Simulation summary

binary-encounter-Bethe (BEB) theory on Hartree-Fock orbitals with an ωB97M-V threshold run on gaseous BH3(NHMe2), name: (dimethylamine)trihydridoboron (remark: not checked against measurements) finished: total electron ionization cross section at 100 eV = 10.8 Å², total electron ionization cross section at 200 eV = 8.48 Å², total electron ionization cross section at 500 eV = 4.93 Å², total electron ionization cross section at 1000 eV = 2.98 Å²
r2SCAN meta-GGA run on a-InGaZnO4 model prepared by cooling at 3 K/ps, O atom (neighbours Ga at 2.03 Å (which has 4 O), In at 2.15 Å (6 O), In at 2.29 Å (5 O), In at 2.37 Å (6 O); 2.38 Å from the defect) at an O vacancy (charge +1; the missing O was bonded to 1 In, 1 Ga and 1 Zn; nearest metals Ga at 1.6 Å, Zn at 1.8 Å, In at 2.0 Å, Zn at 3.4 Å and In at 3.4 Å) (remark: a learned potential made the glass; this form is never the stable one in HSE06) finished: l = 0 component of the spin population in the atom's PAW augmentation sphere = 0.014 electrons, atomic p spin population (PAW sphere) = 0.098 electrons
CCSD(T)//PBE0-D3(BJ) run on the gas-phase reaction SiH3N(C(CH3)(NCH3))(CH3) → SiH3NC(CH3)(NCH3) + CH3 (remark: not checked against measurements; a species has a lower, rearranged form) finished: reaction enthalpy at 298 K = 345.1 kJ/mol
r2SCAN ΔSCF run on m-hafnium oxide, C_O, charge -2, on the O site with 4 Hf at 2.14 to 2.25 Å, atom: C with 4 Hf at 2.10 to 2.15 Å and 2 O at 2.63 to 2.68 Å, part of the defect (remark: such values missed their lab check) finished: C 1s BE shift referenced to the C_i defect with charge +4 = -12.43 eV, initial-state component of the C 1s XPS chemical shift, referenced to the carbon interstitial in the +4 charge state = -10.94 eV, final-state screening term in ΔE_B(C 1s) relative to C_i(q = +4) = -1.49 eV
harmonic transition-state theory on rev-vdW-DF2 run on reaction hfac* + HI* → Hhfac* + I* on Ir(111), Hhfac: hexafluoroacetylacetone (enol), hfac: hexafluoroacetylacetonate (remark: this method missed its lab check on barriers) finished: log10(k_f/s⁻¹) at 200 °C, per site at unit coverages = 11.8, log10(k_f/s⁻¹) at 300 °C, per site at unit coverages = 11.8, log10(k_f/s⁻¹) at 400 °C, per site at unit coverages = 11.8, log10 of the site-normalized backward rate constant in s⁻¹ at unit coverages, 300 °C = -1.6
r2SCAN meta-GGA run on GaN in the NaCl (B1) structure containing 2.08% lithium and 4.17% zirconium on the metal sites, unstressed, disorder represented by a single Ga45Zr2LiN48 quasirandom cell (remark: the same calculation in r2SCAN+rVV10 missed its lab check) finished: relative energy with respect to the wurtzite phase = 826.2 meV per formula unit
HSE06 hybrid DFT run on 3C-silicon carbide (space group F-43m), Ag_Si, using elemental reference phases for the atomic chemical potentials (remark: not checked against measurements) finished: ΔH_f (E_F = E_VBM + E_g/2) = 7.17 eV, stable charge state q at midgap E_F = 0.00 e, energy of formation for net charge +1 with the electron chemical potential at the VBM = 6.78 eV, energy of formation for net charge 0 with the electron chemical potential at the VBM = 7.17 eV, energy of formation for net charge -1 with the electron chemical potential at the VBM = 8.75 eV, energy of formation for net charge -2 with the electron chemical potential at the VBM = 10.84 eV
r2SCAN+rVV10//rev-vdW-DF2 run on CH3NC(CH3)N surface species on ScSi(010) with Sc and Si in the topmost layer (axis lengths c < a < b) (remark: the same calculation in rev-vdW-DF2 missed its lab check; the program warned about an electronic state) finished: reaction energy to form it from the gases CH4, NH3 and H2 = 2.11 eV
harmonic transition-state theory on RPBE//rev-vdW-DF2 run on the reaction MoF6* → MoF5* + F* on Mo(321) (remark: it probably has a faster way to split; no saddle, as the path falls straight to the products; a reactant or product has no intact minimum; further bonds break past the saddle) finished: log10 of the site-normalized backward rate constant in s⁻¹ at unit coverages, 300 °C = -7.0
r2SCAN+rVV10 run on SiBCN glass (H atomic fraction 8%, model stoichiometry Si28B24N54C8H10), reaction Si-N + NH3 → Si-NH2 + H-N of one molecule with one Si-N bond, attack at the Si of one SiN4 unit, on a typical 1.74 Å bond whose leaving N is linked to 1 B and 2 Si at 116° and 121° to it (remark: the glass is a bond-switching model; other bonds change too; this glass's gap and easiest reactions may be those of defects; the attacked bond doesn't fully break) finished: zero-point vibrational energy (ZPVE) correction to the saddle-point energy relative to the free molecule and the gas-free glass = 0.02 eV, ZPE correction to the reaction energy (from the gas-phase molecule and pristine glass) = 0.14 eV
r2SCAN meta-GGA run on cubic rhodium (Rh) (space group Fm-3m), substitutional Zr solute on the Rh site at a coherent (111) twin boundary (remark: this method missed its lab check) finished: change in fault energy per 1% of sites, estimated for a dilute random solid solution = -9.1 mJ/m²
CCSD(T)//ωB97X-D3(BJ) run on gas-phase dissociative ionization e⁻ + B(OEt)2 → B(OEt)⁺ + OEt + 2 e⁻ (remark: not checked against measurements; a structure keeps a stray imaginary mode) finished: thermochemical threshold at 0 K = 12.38 eV
r2SCAN+rVV10 run on pseudomorphic V/Ta(100), 1 ML finished: work function = 3.48 eV, shortest distance between the first layer and substrate Ta atoms = 2.70 Å, Bader charge per atom in the first layer = 0.10 e, absolute value of the Hirshfeld-projected spin moment per atom, top layer = 2.10 Bohr magnetons, d-band center (ε_d) of the topmost layer relative to E_F = 1.02 eV
rev-vdW-DF2 run on CCHCHCHC adsorbed on Ni/Si-terminated NiSi(010) (axes b < a < c) (remark: the surface itself rearranges) finished: shortest interfacial C–Si bond, adsorbate C to surface Si = 1.87 Å, shortest interfacial C–Ni bond, adsorbate C to surface Ni = 1.97 Å, d_max(C-C) within the adsorbate = 1.44 Å, d_max(C-H) within the adsorbate = 1.10 Å
CCSD(T) with measured sublimation enthalpies and rev-vdW-DF2's formation energy of the solid run on the reaction TaCp(CO)4(g) + 2 SiH3N(CH3)2(g) → TaSi2(s) + 2 CH3NCH2(g) + 5/3 CH3CCH(g) + 4 CO(g) + 19/6 H2(g) finished: heat of reaction at 298 K (ΔH) = 4.97 eV
B2GP-PLYP-D3(BJ)//ωB97X-D3(BJ) run on gas-phase dissociative electron attachment e⁻ + Ir(MeCp)(C2H4)2 → Ir(MeCp)(C2H4)⁻ + C2H4 (remark: not checked against measurements) finished: thermochemical threshold at 0 K = 1.44 eV
r2SCAN+rVV10 run on single Co atom on freestanding monolayer 1H-MoSe2 with one Mo and three adjacent Se atoms removed from the upper face, adsorbed state reached from the upper face, periodic substrate layer of 77 atoms finished: highest occupied molecular orbital (HOMO) energy with respect to the vacuum on the atom's side of the sheet = -5.18 eV, LUMO level, with the atom-side vacuum level as zero = -4.58 eV
r2SCAN meta-GGA run on a-In-Ga-O (cation ratio In:Ga = 1:1), O atom (bonded to 3 In and 1 Ga; 3.33 Å from the defect) at an O vacancy holding one H (charge -1; as H on metal; the missing O was bonded to 3 In and 1 Ga; nearest metals Ga at 1.7 Å, In at 1.8 Å, In at 2.5 Å, Ga at 3.6 Å and Ga at 3.7 Å) (remark: such values missed their lab check; a learned potential made the glass; metals trap two of the electrons, and in HSE06 such forms are almost never as stable as charge +1) finished: C_Q(¹⁷O) = -1.37 MHz, asymmetry parameter η of the electric field gradient tensor = 0.85
PBEsol ΔSCF on r2SCAN+rVV10 geometries run on clean α-Al2O3(0001), surface O atom (bonded to 3 Al, and to O of the adsorbate; 0.2 Å below the adsorbate-free surface's top heavy atom) beside adsorbed atomic O, adsorption density 0.73 nm⁻² (remark: less sure, as electrons probably drifted into a level that the hole pulls down) finished: O 1s core-level binding energy (CLBE, from the surface's pre-adsorption vacuum level, aligned to one measured peak) = 537.92 eV, O 1s chemical shift referenced to the substrate's own O 1s line = 2.45 eV
r2SCAN-D4//ωB97X-D3(BJ) run on the gas-phase dissociative electron attachment e⁻ + AuMe(N2) → Au(N2)⁻ + CH3 (remark: not checked against measurements) finished: thermochemical threshold at 0 K = 1.12 eV
HSE06-D3(BJ)//r2SCAN+rVV10 run on α-cristobalite SiO2(101) with 4.9 single silanols per nm², reaction O-SiH(NMe2)2* + H2O → O-SiH(NMe2)(OH)* + HNMe2 (co-reactant's ligand exchange; following O-H* + SiH(NMe2)3 → O-SiH(NMe2)2* + HNMe2; the grafted Si is bonded to one O of the surface), 1.63 nm² cell (remark: not checked against measurements; other bonds change too; the by-product is still bonded) finished: energy of the adsorbed products relative to the separated reactants, before desorption = -0.24 eV, energy of desorption of the gaseous product = -0.15 eV
DFT (PBEsol) run on RP-type layered perovskite Sr3Ti2O7, single-domain I4/mmm phase at 0 K, (001) thin film with -1% in-plane biaxial strain, axes as in the undistorted RP cell, a ≤ b, strain held fixed (remark: the same calculation in r2SCAN+rVV10 missed its lab check) finished: cross-plane relative permittivity ε_r from the D–E chord between ±1 MV/cm = 32.7, out-of-plane polarization change ΔP_⊥ under an applied field of 1 MV/cm = 2.81 μC/cm2, stored energy density at an out-of-plane field of 1 MV/cm = 1.40 J/cm³
r2SCAN+rVV10 run on SiMe3(OMe) adsorbed on Si(100)-(2×1), with one OH and one H on each dimer, and every OH on the same side of the row, coverage 0.85 per nm², intact finished: shortest O-H···O hydrogen bond length, from surface H to acceptor O = 1.79 Å, largest-magnitude change in Si-O bond length on adsorption (signed) = 0.041 Å, largest-magnitude change in C-O bond length on adsorption (signed) = 0.019 Å, largest-magnitude change in Si-C bond length on adsorption (signed) = -0.010 Å
RPBE on r2SCAN+rVV10 geometries run on one Au atom on free-standing monolayer h-BN with a single B vacancy, at 2% biaxial tension (remark: not checked against measurements; assumes that the spin changes freely; leaving the opening costs more) finished: penetration barrier through the sheet from the landing site = 0.73 eV
r2SCAN+rVV10 run on β-Si3N4(0001) carrying OH at 6.0 per nm² and NH at 6.0 per nm², with 0.7 OH per nm² converted to Cl, periodic surface cell, 1.50 nm² in area (remark: the starting surface has a lower form) finished: N_broken (back bonds, per cell) = 0.0
rev-vdW-DF2 run on reaction 3 Ir(CH2CHCH2)(CO)3(g) + 5 SiH4(g) → Ir3Si5(s) + 3 CH3CHCH2(g) + 9 CO(g) + 17/2 H2(g) (remark: this method missed its lab check, putting depositions too far uphill) finished: ΔE_rxn (electronic) = -1.66 eV, reaction Gibbs energy at 200 °C with all gaseous species at partial pressures of 1 bar = -9.71 eV, reaction Gibbs energy at 300 °C with all gaseous species at partial pressures of 1 bar = -11.28 eV, reaction Gibbs energy at 400 °C with all gaseous species at partial pressures of 1 bar = -12.84 eV
optB88-vdW//rev-vdW-DF2 run on the reaction Mo(HF)NF2* → MoNF2* + HF* on Mo/N-terminated β-Mo2N(001) (remark: the same calculation in rev-vdW-DF2 missed its lab check) finished: energy barrier for the surface reaction from the adsorbed initial state = 0.28 eV
r2SCAN meta-GGA run on polar orthorhombic (Pca21) Hf0.25Zr0.75O2 with uncompensated vacancies on 3.12% of the O sites, stress-free, one quasi-random Zr24Hf8O62 cell, single domain, axis 1 the long one and 3 along the polarization as counted from fluorite (remark: not checked against measurements) finished: elastic modulus C44 = 88 GPa, elastic modulus C55 = 86 GPa, elastic modulus C66 = 125 GPa
RPBE//rev-vdW-DF2 run on SiH2Cl* → SiHCl* + H* on the Mo/Si-terminated (110) surface of tetragonal MoSi2 (remark: not checked against measurements) finished: reaction energy relative to isolated adsorbed species, without coadsorbate interactions = -0.09 eV
r2SCAN meta-GGA run on amorphous oxide with a metal composition of In:Ga:Zn = 4:1:1, O atom (neighbours In at 2.10 Å (which has 5 O), In at 2.15 Å (5 O), In at 2.18 Å (4 O); 2.34 Å from the defect) at an O vacancy holding one H (charge -1; as H on metal; the missing O was bonded to 2 In, 1 Ga and 1 Zn; nearest metals Zn at 1.8 Å, In at 1.8 Å, Zn at 2.5 Å, In at 2.7 Å and In at 3.5 Å) (remark: not checked against measurements; a learned potential made the glass; it may ionize in a larger cell; metals trap two of the electrons, and in HSE06 such forms are almost never as stable as charge +1; without the cell's charged background, about 0.2 eV higher per unit of positive charge; with the core hole its sign may differ) finished: initial-state O 1s core-level binding energy shift relative to the O average in the defect-free film = -0.51 eV, initial-state O 1s core-level shift (CLS) from the same atom's binding energy in the pristine structure = -0.86 eV
r2SCAN-D4//ωB97X-D3(BJ) run on the gas-phase dissociative ionization e⁻ + RuOCl → RuO + Cl⁺ + 2 e⁻ (remark: not checked against measurements; a ground state's spin is unsure) finished: thermochemical threshold at 0 K = 16.75 eV
optB88-vdW//r2SCAN+rVV10 run on bare Ru(0001) slab, reaction C5H14NSi* + H2 → SiMe3(NMe2) + H* at a full inhibitor layer of (dimethylamino)trimethylsilane (bound by SiMe3(NMe2) → SiC5H14N* + ½ H2; 1.9 per nm²), 1.57 nm² of surface per supercell (remark: r2SCAN+rVV10 missed its lab check on layers' densities and losses; a barrierless path may exist) finished: TS energy relative to separated reactants = 0.06 eV, highest energy barrier from a minimum lying on the path itself = 0.90 eV